{"formula": "Ga5Al2Sb7", "sg": "P1, No. 1", "case": "lead-on-gallium substitution (PbGa) (site 1 of 3), 1/10 substitution", "xc": "PET-OMat-S (machine-learned potential)", "substitution energy [eV]": 0.95}
{"formula": "Ba5V5O14", "sg": "P-3m1, No. 164", "case": "hafnium-on-vanadium substitution (Hf_V) (site 2 of 3), 1/5 substitution", "xc": "BEEF-vdW", "remark": "doubtful", "substitution energy [eV]": -2.13}
{"formula": "FeCo2NiSe6", "sg": "R3, No. 146", "case": "zinc-on-cobalt substitution (ZnCo) (site 1 of 2), 1/6 substitution", "xc": "r2SCAN", "remark": "doubtful: it includes the strain energy of another functional's geometry", "substitution energy [eV]": -0.37}
{"formula": "La5Zn3", "sg": "P4/mmm, No. 123", "case": "aluminum-on-zinc substitution (AlZn) (site 1 of 2), 1/12 substitution", "xc": "PBEsol", "remark": "doubtful", "substitution energy [eV]": -0.08}